Within r2SCAN meta-GGA, an In atom (neighbours O at 2.08, 2.09 and 2.16 Å; nearest metal Ga at 3.32 Å; 2.11 Å from the defect) with the most spin in its sphere at an O vacancy (charge +1; the missing O was bonded to 2 In and 1 Zn; nearest metals In at 2.1 Å, Zn at 2.5 Å, In at 2.5 Å, Ga at 3.1 Å and Ga at 3.6 Å) in amorphous InGaZnO4 of low density (4.75 g/cm³) (remark: not checked against measurements; a learned potential made the glass; this method's Ga and In couplings were 30 to 70% too small in two measured radicals; the isotropic part lacks core polarization; this form is never the stable one in HSE06) is found to have a Fermi contact term for ¹¹⁵In of 5150 MHz, a ¹¹⁵In HFCC (smallest-magnitude principal component) of 5056 MHz, an A_mid(¹¹⁵In) (hyperfine principal value of intermediate magnitude) of 5058 MHz and a ¹¹⁵In HFCC (largest-magnitude principal component) of 5335 MHz.